Calculated properties

LDA run on AsClV, 2D sheet, constrained to the VAsBr lattice finished: net magnetic moment = 0.33 μB/atom
GGA-PBE run on Ca6Mg17Mn6 [Fm-3m] finished: lattice constant a = 14.09 Å
GGA-PBE run on HfSTe, 2D sheet, strained -1.2% along both in-plane axes finished: lowest optical phonon at the zone centre (negative if imaginary) = 86.79 cm⁻¹
PBE+U run on F6KRbV [P21] finished: largest spin moment on one atom = 0.980 μB
GGA-PBE run on CoFe2Ni2Pt3 [Pmm2], under +4.5% shear between [001] and [010] finished: mean distance to the nearest neighbour = 2.570 Å, shortest distance from Fe to its first shell of neighbours = 2.549 Å, longest distance from Fe to its first shell of neighbours = 2.792 Å
PBEsol+D3(BJ) run on Ga5InTe6, 2D sheet, strained +2.4% along both in-plane axes finished: hole mass (harmonic mean over directions) = 0.488 m_e
GGA-PBEsol run on Ba2FeMnO6 [P4/mmm], +3% biaxial strain parallel to (001) (remark: doubtful) finished: energy relative to the unstrained cell = 17.66 meV/atom
r²SCAN run on AuBiCoIn [Pmn21], under +3% shear between [001] and [010] finished: mean distance to the nearest neighbour = 2.651 Å, shortest distance from Au to its first shell of neighbours = 2.726 Å, longest distance from Au to its first shell of neighbours = 3.507 Å
GGA-PBE run on As3Ga3In2N2 [Imm2], +0.5% [100] uniaxial strain finished: lattice constant a = 3.899 Å, lattice constant b = 3.882 Å, lattice constant c = 26.84 Å, density = 5.653 g/cm³, mean distance to the nearest neighbour = 2.322 Å, shortest distance from As to its first shell of neighbours = 2.439 Å
Stillinger-Weber (force field) run on MoS4Se2W2, 2D sheet, strained -3% along both in-plane axes finished: energy relative to the unstrained cell = 25.62 meV/atom, mean in-plane stress, positive in tension = -4.992 N/m
PET-OMAD-S (machine-learned potential) run on Al5YN6 [P4/mmm] finished: formation energy = -1.24 eV/atom
r²SCAN run on AlAs2Ga2Sb [Imm2], +1.5% [100] uniaxial strain finished: longest distance from Sb to its first shell of neighbours = 2.625 Å, mean transverse strain = -0.344 %